{"formula": "monoclinic Al7GaN8", "sg": "No. 8", "case": "gold replacing gallium, atomically ordered alloy", "xc": "DFT-r2SCAN", "closest gold–nitrogen distance, charge state -1 [Å]": 2.18, "Au off-site displacement, q = -1 [Å]": 0.17, "closest gold–nitrogen distance, charge state -2 [Å]": 2.20, "Au off-site displacement, q = -2 [Å]": 0.25}